Q: What does GGA-PBEsol give for AgCu₄Zn₅ intermetallic (No. 123)?
A: The lowest optical phonon at the zone centre (negative if imaginary) is 61.93 cm⁻¹.

Task: estimate the EAM (force field) result for Co₂NiCu₂ intermetallic (No. 166).
Answer: lowest optical phonon at the zone centre (negative if imaginary) 71.92 cm⁻¹

Q: What does MACE-MPA-0+D3(BJ) (machine-learned potential) give for Bi2S2Te (R-3m)?
A: The lowest optical phonon at the zone centre (negative if imaginary) is 43.83 cm⁻¹.

Q: What does GGA-PBEsol give for ZrMoN2 (P31m)?
A: The lowest optical phonon at the zone centre (negative if imaginary) is 187.7 cm⁻¹.

Task: estimate the MACE-MPA-0+D3(BJ) (machine-learned potential) result for TiSiC₂ (No. 156).
Answer: lowest optical phonon at the zone centre (negative if imaginary) 195.7 cm⁻¹

Q: What does GGA-PBEsol give for ScBiS3 (P21/m)?
A: The lowest optical phonon at the zone centre (negative if imaginary) is 40.29 cm⁻¹.

Q: What does SevenNet-l3i5 (machine-learned potential) give for Pd₂Ni₆N (palladium nickel nitride) (No. 225)?
A: The lowest optical phonon at the zone centre (negative if imaginary) is 61.11 cm⁻¹.

Q: What does SevenNet-0 (machine-learned potential) give for BaSrSbI (No. 160)?
A: The lowest optical phonon at the zone centre (negative if imaginary) is 52.34 cm⁻¹.